Simulation summary

At the HSE level, an Al–vacancy defect pair (Al_{Si}–V_{C}) in 4H-SiC (on the hexagonal site of Si and the quasi-cubic site of C, net spin 0 μB at charge -1 and 1 μB at charge -2, in a metastable form at charge -1) (remark: the spin is unsure) shows a mass-weighted displacement ΔQ between the charge states (-1/-2) of 1.91 amu^½ Å and a largest displacement of an atom between the charge states (-1/-2) of 0.22 Å.

At the HISS level, a vacancy of Hf in HfZrO4 (Pc) (net spin 1 μB at charge -1 and 0 μB at charge -2) shows a mass-weighted displacement ΔQ between the charge states (-1/-2) of 2.72 amu^½ Å and a largest displacement of an atom between the charge states (-1/-2) of 0.25 Å.

According to DD-r²SCAN, Sb on N's site in wurtzite AlN (P63mc) (net spin 1 μB at charge +1 and 0 μB at charge 0) has a mass-weighted displacement ΔQ between the charge states (+1/0) of 1.54 amu^½ Å and a largest displacement of an atom between the charge states (+1/0) of 0.20 Å.

According to HSE, Pt in an interstitial position in α-Al2O3 (net spin 0 μB at charge +4 and 1 μB at charge +3) (remark: the same atoms are lower as another defect; an unsure charge correction) has a mass-weighted displacement ΔQ between the charge states (+4/+3) of 1.62 amu^½ Å and a largest displacement of an atom between the charge states (+4/+3) of 0.20 Å.

At the r²SCAN level, a Cr-on-Mg substitution in MgO (net spin 2 μB at charge +2 and 3 μB at charge +1) shows a mass-weighted displacement ΔQ between the charge states (+2/+1) of 1.04 amu^½ Å and a largest displacement of an atom between the charge states (+2/+1) of 0.10 Å.

At the HSE level, an O vacancy near the interface of SiO2 on Si0.75Ge0.25(110) strained to Si (5.1 Å into the amorphous SiO2 from interface 1, at a site bonded to 2 Si) (remark: one site in one model; one charge is only metastable; its rebonding leaves an atom further out short of a bond; the defect moves or rebonds away from this site; not converged with the cell's size; this method missed its lab check; includes rebonding) shows a mass-weighted displacement ΔQ between the charge states (+2/0) of 13.3 amu^½ Å.

At the DD-r²SCAN level, a N-on-O substitution in bixbyite Y2O3 (net spin 1 μB at charge 0 and 0 μB at charge -1) shows a mass-weighted displacement ΔQ between the charge states (0/-1) of 2.21 amu^½ Å and a largest displacement of an atom between the charge states (0/-1) of 0.12 Å.

According to DD-r²SCAN, an As–Si defect pair (As_{Si}–Si_{i}) in Si (net spin 1 μB at charge +2 and 0 μB at charge +1, in a metastable form at charge +1) (remark: one charge is never the lowest (negative U); it has rearranged away from the named sites; the pair isn't bound at some charges) has a mass-weighted displacement ΔQ between the charge states (+2/+1) of 2.72 amu^½ Å and a largest displacement of an atom between the charge states (+2/+1) of 0.48 Å.

At the HSE level, an Al–vacancy defect pair (Al_{Si}–V_{O}) in alpha-quartz SiO2 (P3221) (net spin 0 μB at charge +1 and 1 μB at charge 0, in a metastable form at charge 0) (remark: one charge is never the lowest (negative U)) shows a mass-weighted displacement ΔQ between the charge states (+1/0) of 4.02 amu^½ Å and a largest displacement of an atom between the charge states (+1/0) of 0.65 Å.

According to DD-r²SCAN, a Ti–N defect pair (Ti_{Hf}–N_{i}) in monoclinic HfO2 (P21/c) (net spin 0 μB at charge -1 and 1 μB at charge -2, in a metastable form at charge -2) (remark: one charge is never the lowest (negative U)) has a mass-weighted displacement ΔQ between the charge states (-1/-2) of 4.70 amu^½ Å and a largest displacement of an atom between the charge states (-1/-2) of 0.61 Å.

According to r²SCAN, a N-on-O substitution in hexagonal La2O3 (P-3m1) (net spin 1 μB at charge +6 and 0 μB at charge +5, in a metastable form at charge +5) (remark: it has rearranged away from the named sites; one charge is never the lowest (negative U); an unsure charge correction; one charge would lose its carrier to a band) has a mass-weighted displacement ΔQ between the charge states (+6/+5) of 8.15 amu^½ Å and a largest displacement of an atom between the charge states (+6/+5) of 0.82 Å.

At the r²SCAN level, N in an interstitial position in bixbyite In2O3 (Ia-3) (net spin 0 μB at charge +3 and 1 μB at charge +2) shows a mass-weighted displacement ΔQ between the charge states (+3/+2) of 5.48 amu^½ Å and a largest displacement of an atom between the charge states (+3/+2) of 0.71 Å.